CdI2-type VBr2, sheet, 1 ML by MS0 (remark: not the ground state) → electron affinity (EA) 2.61 eV
LaIrAl6 [P4/mmm, No. 123], Ba atom occupying a La lattice site, sublattice concentration 1/4 by PBEsol+SOC → mean density of states in a window of roughly ±0.4 eV centred on EF 0.345 states/eV per atom